| compound | symmetry | method | static ε<sub>r</sub> | expt. |
|---|---|---|---|---|
| orthorhombic vanadium pentoxide | #62 | r2SCAN and r2SCAN+rVV10 | 15 | V2O5 (Pmmn): static permittivity 14 |
| tetragonal Nb<sub>2</sub>LaRb<sub>2</sub>O<sub>7</sub>Cl | #123 | r2SCAN | 58 | - |